Computed values

crystal  symmetry  system  functional  remark  result
the reaction AlH2Br* → AlH2* + Br* on Al-terminated D023-ZrAl3(110)  -  -  optB88-vdW//rev-vdW-DF2  this method puts whole depositions too far uphill  ΔE_rxn (species adsorbed separately) 0.12 eV
non-crystalline In-Ga oxide of metal composition In:Ga = 1:2  -  O atom (neighbours Ga at 1.81 Å (which has 4 O), Ga at 1.90 Å (5 O), In at 2.08 Å (5 O)), defect-free, quenched sample 8, 1 eV broadening, energy scale calibrated to ZnO's measured peak  LAK with a full core hole on r²SCAN geometries  such values missed their lab check; a learned potential made the glass  oxygen K-edge XAS onset (0.25 Mb cross-section threshold) 532.35 eV; center of mass of the O K-edge XAS spectrum between 528 and 548 eV 538.92 eV; 1st peak energy in O K-XANES (of 3 peaks) 534.7 eV; O K-edge NEXAFS peak energy (2nd peak out of 3) 536.7 eV; O K-edge absorption peak energy (3rd of 3 peaks) 541.3 eV
Ru in place of one Si atom 0.4 Å below the Sc-terminated ScSi(010) surface  -  axes c < a < b  rev-vdW-DF2  this method missed its lab check on pure metals; reference state: run without spin, though it may be magnetic  E_segr from a like site at 5.4 Å depth to this site (negative if exothermic) -0.21 eV
monolayer of MoS2, then modified (added O: 5.7 per nm²)  -  recoil ejection of SO2 from the surface, kick along the outward normal to the group SO2 as a whole, which has 2 S-O and 1 S-Mo bonds to the surface and whose S lies 1.18 Å below the highest atom, 1.40 nm² cell at 0 K  r²SCAN molecular dynamics  not checked against measurements  estimated outward translational kinetic energy of emitted SMoO6 far from the surface, given a recoil of 4.572 eV 0.35 eV; estimated outward translational kinetic energy of emitted SO3 far from the surface, given a recoil of 5.664 eV 0.12 eV; estimated outward translational kinetic energy of emitted SO3 far from the surface, given a recoil of 6.304 eV 0.83 eV; estimated outward translational kinetic energy of emitted SO3 far from the surface, given a recoil of 7.222 eV 0.93 eV; estimated outward translational kinetic energy of emitted SO3 far from the surface, given a recoil of 7.619 eV 0.55 eV
a free-standing (001) film of 5 cation layers cut from β (C2/m) Ga2O3  -  indexed on a 12.2 × 3.0 × 5.8 Å cell, bare  r²SCAN+rVV10  this method missed its lab check  expansion (+) or contraction (−) of the 1–2 cation layer spacing relative to bulk (numbering starts at the face with the higher vacuum level) 1.4 %; expansion (+) or contraction (−) of the 2–3 cation layer spacing relative to bulk (numbering starts at the face with the higher vacuum level) 1.7 %; expansion (+) or contraction (−) of the 4–5 cation layer spacing relative to bulk (numbering starts at the face with the higher vacuum level) 0.4 %
NH2/NH-terminated β-Si3N4(0001) with 6.0 NH2 nm⁻² and 6.0 NH nm⁻²  -  C atom (in a molecule with no bond to the surface; bonded to O and 2 C; one of 2 alike) of intact adsorbed 2,2,6,6-tetramethyl-3,5-heptanedione (enol), coverage 0.67 per nm²  r²SCAN on r²SCAN+rVV10 geometries  -  C Bader charge (ground state) 0.83 e
ZrHfO4  No. 4  zirconium-site palladium, an ordered alloy  DD-RSH-CAM  this charge state isn't settled  nearest-neighbour Pd–O distance, charge state -4 2.06 angstrom; distance of the Pd atom from the lattice site, charge -4 1.17 angstrom
cubic AlIn3As4  No. 215  palladium at an interstitial site, an ordered alloy  DD-RSH-CAM  a lower state may be missing; spin-orbit coupling matters here, and is left out; less sure for a partly filled d or f shell; this method missed its lab check  (+/0) CTL above the VBM 0.17 eV; (+/0) CTL below the CBM 0.99 eV
CF2CCHCCF on θ-CuAl2(101), Al/Cu termination  -  -  RPBE//rev-vdW-DF2  the same calculation in rev-vdW-DF2 missed its lab check on binding energies  free energy of adsorption with harmonic vibrational contributions at 200 °C and 10 Pa -0.95 eV; free energy of adsorption with harmonic vibrational contributions at 300 °C and 10 Pa -0.63 eV; free energy of adsorption with harmonic vibrational contributions at 400 °C and 10 Pa -0.30 eV
3C-SiC  No. 216  silicon-site nickel, 3C polytype, charge -1, spin 3/2, about Td symmetry, nucleus: Ni with 4 C at 1.98 Å, part of the defect and with the most spin  r²SCAN on HSE06 geometries  -  atomic spin population (Voronoi partitioning) 1.545 electrons
non-crystalline In-Zn oxide of metal composition In:Zn = 5:1  -  In atom (bonded to 5 O; 3.60 Å from the defect) at interstitial H (charge -1; as a hydroxyl; nearest metals Zn at 2.5 Å, In at 2.6 Å, In at 2.9 Å, In at 2.9 Å and In at 3.0 Å)  LAK on r²SCAN geometries  such values missed their lab check, which had only other elements; a learned potential made the glass; it may ionize in a larger cell; metals trap two of the electrons, and in HSE06 such forms are almost never as stable as charge +1  C_Q (e²qQ/h) of ¹¹⁵In 70 MHz
the reaction SiH(CH3)3* → Si(CH3)3* + H* on Ru(0001) precovered with 11.8 F per nm²  -  1.02 nm² cell  harmonic transition-state theory on r²SCAN+rVV10//rev-vdW-DF2  the same calculation in rev-vdW-DF2 missed its lab check on clean surfaces' barriers; the barrier may be too high, as the path starts above the reactants' lowest state; may be too fast, as any rise to the separated fragments isn't counted  log10 k_fwd (s⁻¹) at 200 °C 3.6; log10 k_fwd (s⁻¹) at 300 °C 5.3; log10 k_fwd (s⁻¹) at 400 °C 6.4
H interstitial in an amorphous In-Mg mixed oxide (In:Mg = 5:1 by moles of metal)  -  145-atom sample no. 2  HISS + transition-state theory with r²SCAN prefactors  a learned potential made the glass; the activation energy is too high, to judge by measurements on In-Ga-Zn oxides  common logarithm of the defect's diffusion coefficient in cm² s⁻¹, charge state +1, 100 °C -21.1; common logarithm of the defect's diffusion coefficient in cm² s⁻¹, charge state +1, 200 °C -16.8; common logarithm of the defect's diffusion coefficient in cm² s⁻¹, charge state +1, 300 °C -14.1; common logarithm of the defect's diffusion coefficient in cm² s⁻¹, charge state +1, 400 °C -12.1
gaseous MnCp(CO)(CNMe)⁻  -  doublet, anion of: carbonyl(cyclopentadienyl)(methyl isocyanide)manganese  ωB97X-D3(BJ)  -  shortest center-to-ligand Mn-C distance 1.758 angstrom; center-to-ligand d_max(Mn–C) 2.237 angstrom; angle subtended at Mn by two C atoms 90 °; C-Mn-Cp angle (min.) 134 °; θ_max(C–Mn–Cp) 136 °
non-crystalline In-Ga oxide of metal composition In:Ga = 3:1  -  O atom (bonded to 3 In at 2.00 to 2.13 Å), defect-free, quenched sample 6  HSE06 on r²SCAN geometries  such values missed their lab check; a learned potential made the glass  NQCC C_Q for ¹⁷O 5.26 MHz
reaction Ir(EtCp)(CO)2* → Ir(cyclo[C(CHCH3)CHCHCHCH])(CO)2* + H* on Ir(111) precovered with 1.9 (EtCp) per nm²  -  1.61 nm² cell  RPBE//rev-vdW-DF2  -  apparent activation barrier, referenced to the gas-phase reactant 0.63 eV; ETS(covered) − ETS(clean), both relative to the gas phase 1.10 eV
wurtzite AlN  P63mc  B on Al's site next to Ca on Al's site, charge +1, C1 symmetry, local vibrational mode: the highest of 2, mainly a stretch of N-B  PBEsol at r²SCAN's lattice  -  harmonic frequency ω 1109 cm-1
bare Ni(111)  -  ordered monolayer of the thiol C11H22S (R-SH → RS* + ½ H2, R = undec-10-enyl), 5.5 molecules per nm², 2 per cell  r²SCAN+rVV10 on rev-vdW-DF2 geometries  not checked against measurements  ΔE_rxn per molecule (vs uncoated surface + gas, negative if favourable) -2.67 eV; surface work function prior to functionalisation 5.02 eV
zincblende GaP  -  gallium-site copper, charge 0, spin 1, about C3v symmetry, nucleus: P with 1 Cu at 2.31 Å and 3 Ga at 2.34 to 2.37 Å, 2.31 Å from the atom with the most spin, mean of 3 alike  HSE06  sensitive to the k-mesh  atomic spin population (Voronoi partitioning) 0.262 electrons; Ns↑ − Ns↓ in the atom's PAW sphere 0.012 electrons; p-orbital spin population in the atom's PAW sphere 0.155 electrons; integrated d spin density inside the atomic PAW sphere 0.001 electrons
alpha-quartz GeO2  P3121  vacancy of Ge, net spin 1 μB at charge -3 and 0 μB at charge -4  r2SCAN  one charge is never the lowest (negative U); an unsure charge correction; one vibration describes it poorly; such values missed their lab check  effective harmonic phonon energy of the q = -3 potential energy curve in the -3/-4 configuration coordinate diagram 15 meV; Huang–Rhys factor on the q = -4 potential energy surface, starting from the q = -3 structure 46; effective harmonic phonon energy of the q = -4 potential energy curve in the -3/-4 configuration coordinate diagram 26 meV
a-In–Ga–Zn–O with cation ratio In:Ga:Zn = 1:4:1  -  O atom (neighbours Ga at 1.86 Å (which has 4 O), Zn at 1.90 Å (4 O), Ga at 1.98 Å (4 O); 2.57 Å from the defect) at an O vacancy (charge +1; the missing O was bonded to 2 Ga and 1 Zn; nearest metals Ga at 1.7 Å, Ga at 2.5 Å, Zn at 2.6 Å, Ga at 2.9 Å and Ga at 3.5 Å)  LAK on r²SCAN geometries  not checked against measurements; a learned potential made the glass; it may ionize in a larger cell; this form is never the stable one in HSE06  ¹⁷O Fermi contact term -120 MHz; oxygen-17 principal hyperfine parameter A of smallest magnitude -113 MHz; ¹⁷O hyperfine tensor eigenvalue of second-largest magnitude -113 MHz; largest-magnitude principal value of the ¹⁷O hyperfine tensor -134 MHz
fluorinated monoclinic HfO2 (001) surface with 7.6 F in bridging sites per nm², after 5.7 HF per nm² adsorbed  -  reaction HF(g) → HF(surface, split or whole), 1.05 nm² cell  rev-vdW-DF2//r²SCAN+rVV10  not checked against measurements; a rebuilt layer, which a real surface needn't reach; the starting surface has a lower form  mean reaction energy between zero coverage and this coverage -1.35 eV; average reaction energy from 3.8 per nm² to this coverage -1.06 eV
cubic ZrN  No. 225  in shear on (111) along [1-10], other stresses relaxed  r2SCAN  -  strain normal to the shear plane at 1.4% shear strain 0.0 %; strain normal to the shear plane at 3.5% shear strain 0.1 %; strain normal to the shear plane at 7% shear strain 0.4 %; strain normal to the shear plane at 10.5% shear strain 1.1 %; strain normal to the shear plane at 14% shear strain 2.0 %; strain normal to the shear plane at 17.5% shear strain 3.0 %
gas-phase reaction HfI4 + NH3 → HfI3(NH2) + HI  -  -  ωB97M-V//PBE0-D3(BJ)  not checked against measurements  reaction Gibbs free energy at 500 K and 1 bar 33 kJ mol⁻¹; reaction Gibbs free energy at 700 K and 1 bar 24 kJ mol⁻¹